Simulation summary

Crystal & Symmetry & System & Theory & Remark & Result \\
\hline
C8H4Cr2Se8P2 & Cmce & - & mBEEF & - & hole mass (harmonic mean over directions) 0.887 m_e \\
Al6 Ba1 Mn1 & P4/mmm & - & HSE06 hybrid DFT & doubtful: it relaxed to a cell whose proportions differ from the given one's by over 8% & formation energy -0.10 eV per atom \\
Co2 Ni1 Pt2 & R3m & - & DFT (PBEsol) & - & density of states within about 0.2 eV of the Fermi level 1.738 states/eV per atom; spin polarisation near the Fermi level -75.05 %; largest spin moment on one atom 1.945 μB \\
Hg1 Pb1 Se2 & P4/mmm & - & DFT-LDA & - & density of states within about 0.2 eV of the Fermi level 0.315 states/eV per atom; mean Fermi velocity 5.771 10⁵ m/s \\
Al3 In1 P3 Sb1 & Pmm2 & [001] axis strained by +2%, remaining dimensions unchanged & rev-vdW-DF2 & - & theoretical smallest direct gap 0.842 eV \\
C5 Ta1 Ti3 W1 & R3m & in the ZrWTi3C5 lattice & DFT (PBEsol) & - & density of states within about 0.2 eV of the Fermi level 0.320 states/eV per atom \\
magnesium gallate & Pnma & shear strain of +1.12% between the [100] and [010] directions & M05 & - & theoretical band gap 5.74 eV \\
Ge4 Ru7 & Imm2 & - & BEEF-vdW & doubtful: it includes the strain energy of another functional's geometry & formation energy -0.03 eV per atom \\